DFT results

We ran HSE06 on a scandium–scandium defect pair (Sc_Hf–Sc_Hf) in monoclinic hafnium oxide [P21/c, No. 14] (remark: the host may rearrange around Sc_Hf–Sc_Hf(+2); shallow levels aren't counted) and found that its highest stable q is 2 e.
When a gallium–sulfur defect pair (Ga_Si–S_Si) in diamond cubic silicon [Fd-3m, No. 227] is calculated with HSE06 (remark: shallow levels aren't counted), the highest stable q is 1 e and the q_min (most negative stable charge) is 0 e.
When a calcium–magnesium defect pair (Ca_Ga–Mg_Ga) in wurtzite gallium nitride [P63mc, No. 186] is calculated with HSE06 (remark: the host may rearrange around Ca_Ga–Mg_Ga(+1); shallow levels aren't counted), the highest stable q is 1 e.
When a gallium–vacancy defect pair (Ga_Ti–V_O) in rutile (titanium dioxide) is calculated with HSE06 (remark: sensitive to the host's soft mode; shallow levels aren't counted), the highest stable q is 2 e and the q_min (most negative stable charge) is 0 e.
When an aluminum–fluorine defect pair (Al_Zr–F_O) in ordered Hf0.5Zr0.5O2 [Pc, No. 7] (chemically ordered alloy) is calculated with HSE06 (remark: shallow levels aren't counted), the highest stable q is 1 e and the q_min (most negative stable charge) is -2 e.
When a lanthanum–zinc defect pair (La_Al–Zn_Al) in α-alumina is calculated with HSE06 (remark: La_Al–Zn_Al(+3) may not be converged; the host may rearrange around La_Al–Zn_Al(+3); shallow levels aren't counted), the highest stable q is 3 e.
We ran HSE06 on an arsenic–hydrogen defect pair (As_Ge–H_i) in rutile germanium dioxide (remark: shallow levels aren't counted) and found that its highest stable q is 2 e and its q_min (most negative stable charge) is 0 e.
We ran HSE06 on a vacancy–hydrogen defect pair (V_N–H_i) in beta-silicon nitride (remark: shallow levels aren't counted) and found that its highest stable q is 2 e and its q_min (most negative stable charge) is -3 e.
We ran HSE06 on a calcium–yttrium defect pair (Ca_Zr–Y_Zr) in m-zirconia (remark: the host may rearrange around Ca_Zr–Y_Zr(0); shallow levels aren't counted) and found that its highest stable q is 0 e.
We ran HSE06 on Be on Si's site next to S on C's site in 4H-SiC [P63mc] (remark: shallow levels aren't counted) and found that its highest stable q is 1 e and its q_min (most negative stable charge) is 0 e.
When a boron–hydrogen defect pair (B_Si–H_i) in disilicon dinitride oxide [Cmc21, No. 36] is calculated with HSE06 (remark: shallow levels aren't counted), the highest stable q is 1 e.
When a sulfur–sodium defect pair (S_O–Na_i) in low quartz (silica) is calculated with HSE06 (remark: S_O–Na_i(+3) may not be converged; the host may rearrange around S_O–Na_i(+3); shallow levels aren't counted), the highest stable q is 3 e.